Calculations on Al(CH3)3Cl/RuAl(110) with mixed Al/Ru termination with rev-vdW-DF2 (remark: some starts fell apart, so it may be short-lived) yield a minimum adsorbate–surface H–Ru distance of 1.94 Å, a minimum adsorbate–surface Cl–Ru distance of 2.60 Å, a minimum adsorbate–surface Cl–Al distance of 2.67 Å, a maximum Al–C bond distance in the adsorbate of 2.00 Å, a d(C–H) in the adsorbate of 1.15 Å and a d(Al–Cl) in the adsorbate of 2.56 Å.